Computed values

According to SCAN+rVV10, the tetragonal Cd5SSe4 (100) surface in I-4m2 (film thickness 6.4 Å) has a calculated energy band gap of 1.76 eV.